[GGA-PBEsol] Pt5Sn (P-1): density of electronic states g(E) within roughly 0.4 eV on either side of the Fermi level = 0.795 states/eV per atom, max. Γ phonon freq. (computed cell) = 185.3 1/cm
[HISS] Zr6CN5 (P4/mmm, No. 123): density of electronic states g(E) within roughly 0.4 eV on either side of the Fermi level = 0.245 states/eV per atom